DFT results

Within r2SCAN, P42/nmc Hf₀.₅Zr₀.₅O₂ containing 12.5 cation% Al, 6.25 cation% Ge and compensating vacancies on 3.12% of O sites (fully relaxed Hf₁₃Zr₁₃Al₄Ge₂O₆₂ supercell, one special quasi-random structure) (remark: not checked against measurements; the tetragonal cell is distorted, and is tetragonal only on average) is found to have a shortest edge of the pseudocubic cell of 5.030 Å, a middle edge of the pseudocubic cell of 5.033 Å and a longest edge of the pseudocubic cell of 5.201 Å. monoclinic (P21/c) ZrO2 with Gd on 3.12% of the cation sites, Sc on 3.12% of the cation sites and compensating vacancies on 1.56% of the O sites (stress-free, one quasi-random Zr30GdScO63 cell) was studied in LDA (remark: not checked against measurements), where its shortest edge of the pseudocubic cell equals 5.101 Å, its middle edge of the pseudocubic cell equals 5.187 Å and its longest edge of the pseudocubic cell equals 5.241 Å. Within LDA, P21/c ZrO₂ with 3.12% of the cations replaced by Mg, charge-balanced by O vacancies at 1.56% site concentration (in-plane cell vectors of the polar phase's (001) plane scaled by 0% biaxial strain, own orientation of lowest energy, one special quasi-random Zr₃₁MgO₆₃ cell) (remark: not checked against measurements) is found to have a shortest edge of the pseudocubic cell of 5.014 Å, a middle edge of the pseudocubic cell of 5.203 Å and a longest edge of the pseudocubic cell of 5.244 Å. P21/c HfO₂ with 3.12% of the cations replaced by Ba, charge-balanced by O vacancies at 1.56% site concentration (in-plane cell vectors of the polar phase's (001) plane scaled by 0% biaxial strain, own orientation of lowest energy, one special quasi-random Hf₃₁BaO₆₃ cell) was studied in LDA (remark: not checked against measurements), where its shortest edge of the pseudocubic cell equals 4.979 Å, its middle edge of the pseudocubic cell equals 5.202 Å and its longest edge of the pseudocubic cell equals 5.215 Å.